Calculated properties

formula & space group & system & method & remark & result \\
\hline
zinc-blende InSb & F-43m & interstitial B & r2SCAN+rVV10 & - & boron Bader net charge at a total defect charge of +1 -0.43 e \\
tetragonal ordered Ge$_{0.25}$Si$_{0.75}$ & P$\bar{4}$m2 & B interstitial, atomically ordered alloy & r2SCAN & this charge state isn't settled; may be far off, from a poor partition & boron Bader net charge at a total defect charge of -1 -1.71 e \\
orthorhombic Si$_2$CN$_4$ & Aea2 & B interstitial & r2SCAN & - & boron Bader net charge at a total defect charge of +3 2.29 e; boron Bader net charge at a total defect charge of +1 2.19 e; boron Bader net charge at a total defect charge of 0 2.21 e; boron Bader net charge at a total defect charge of -1 2.10 e; boron Bader net charge at a total defect charge of -2 2.01 e; boron Bader net charge at a total defect charge of -3 1.84 e \\
tellurantimony (Sb$_2$Te$_3$) & - & Sb-site B & r2SCAN+rVV10 & - & boron Bader net charge at a total defect charge of 0 -0.01 e \\
H-covered GaN(0001)-(2×2) surface with N adatoms & - & neutral B atom on Ga's site, 1.05 nm² supercell & r2SCAN+rVV10 & - & Bader charge of the B atom (in the top atomic layer (a covered site)) 2.14 e; Bader charge of the B atom (in the third atomic layer) 2.21 e; Bader charge of the B atom (in the fifth atomic layer) 2.20 e \\
InAl7N8 & Cm & B on N's site, an ordered alloy, on the 2a site with 4 Al neighbours at a mean 1.94 Å & r2SCAN & - & boron Bader net charge at a total defect charge of +4 0.79 e; boron Bader net charge at a total defect charge of +1 -1.74 e; boron Bader net charge at a total defect charge of 0 -2.32 e; boron Bader net charge at a total defect charge of -1 -2.88 e; boron Bader net charge at a total defect charge of -2 -3.40 e \\